crystal & space group & theory & result \\
\hline
K6FeF12 & R-3 & HSE & calculated energy band gap 2.34 eV \\
Y2ScTe4 & C2/m & r2SCAN+rVV10 & shear modulus of elasticity 25.4 GPa; Young's modulus 63.9 GPa; transverse contraction ratio 0.26; density ρ 5.50 g/cm3; B 43.8 GPa; universal elastic anisotropy (AU) 0.63 \\
Zr4MoRu3 & P4/mmm & r²SCAN & electronic density of states at the Fermi level N(EF) 0.53 per eV per atom \\
NaCeAu2P2 & P-3m1 & HSE & calculated energy band gap 0.00 eV \\
La8Ru3Ir & Cm & r²SCAN & number of 5d electrons per lanthanum atom in filled states 2.0; occupied La 5d band center relative to the Fermi level -1.89 eV; number of 4f electrons per lanthanum atom in filled states 0.2; occupied La 4f band center relative to the Fermi level -1.96 eV; number of 4d electrons per ruthenium atom in filled states 7.4; occupied Ru 4d band center relative to the Fermi level -2.37 eV \\
TiPd2Zn & I4/mmm & r²SCAN & L* 78; a* value -2; CIE b* 6; CIELAB chroma 6 \\
Ag7Au3Sb & P3m1 & r²SCAN & real permittivity ε′ at 633 nm -15; dielectric loss factor ε″ at 633 nm wavelength 11 \\
Tl2SrMgCl6 & R-3 & r2SCAN+rVV10 & nearest-neighbour Mg–Cl distance 2.49 angstrom; nearest-neighbour Sr–Cl distance 2.84 angstrom; nearest-neighbour Tl–Cl distance 3.19 angstrom \\
K2Li4SbAs & Pmm2 & r²SCAN & calculated energy band gap 1.16 eV \\
perovskite KUO3 & - & r2SCAN+U & elastic constant C11 301 GPa; elastic constant C12 67.9 GPa; elastic constant C44 51.3 GPa \\
CrNi9Si2 & P4/mmm & r²SCAN & PDOS(EF) of chromium 3d orbitals per eV per atom of Cr 0.94; PDOS(EF) of nickel 3d orbitals per eV per atom of Ni 0.66; PDOS(EF) of silicon 3p orbitals per eV per atom of Si 0.14 \\
Ca2Ti2O5Se2 & C2/m & r²SCAN & electron effective mass 0.47 m_e \\